Computed values

According to r2SCAN with HSE06 band edges, N on O's site in AgCuAl2O4 [P-6m2] (site 2g at 0 0 0.18, in the growth that favours it most) (remark: further charges may be stable) has a formation energy in the -1 charge state with the Fermi level at the valence band maximum of 5.14 eV.
According to r2SCAN with HSE06 band edges, O-site F in Na2LuMoO4(PO4) [Ibca, no. 73] (Wyckoff site 16f, x = 0.04, y = 0.13, z = 0.77, optimal growth conditions for forming this defect) has a formation energy in the +1 charge state with the Fermi level at the valence band maximum of -2.58 eV, a formation energy in the 0 charge state with the Fermi level at the valence band maximum of 1.39 eV and a formation energy in the -1 charge state with the Fermi level at the valence band maximum of 6.40 eV.
According to r2SCAN with HSE06 band edges, Y-site Zn in cubic Y2O3 [Ia-3, no. 206] (24d (0.28, 0, 0.25), at the defect's most favourable chemical potentials) has a formation energy in the +3 charge state with the Fermi level at the valence band maximum of 0.54 eV, a formation energy in the +1 charge state with the Fermi level at the valence band maximum of 1.88 eV, a formation energy in the 0 charge state with the Fermi level at the valence band maximum of 2.52 eV and a formation energy in the -1 charge state with the Fermi level at the valence band maximum of 3.95 eV.
According to r2SCAN+rVV10 with HSE06 band edges, an I vacancy in Rb3Tl2I5 [C2/m, no. 12] (2c site (0, 0, 0.5), most favorable growth conditions for this defect) has a formation energy in the +1 charge state with the Fermi level at the valence band maximum of -1.09 eV, a formation energy in the 0 charge state with the Fermi level at the valence band maximum of 1.63 eV and a formation energy in the -1 charge state with the Fermi level at the valence band maximum of 4.82 eV.